EAM (force field) predicts that Fe4Co3Ni intermetallic (space group P4/mmm) (P4/mmm ordering, 33% unlike pairs) has a total energy with respect to the Im-3m-ordered phase of 0.129 meV per atom.

SevenNet-0 (machine-learned potential) gives Co4Al3Fe (space group P4/mmm) (P4/mmm order with 50% unlike pairs) a total energy with respect to the Im-3m-ordered phase of -24.05 meV per atom.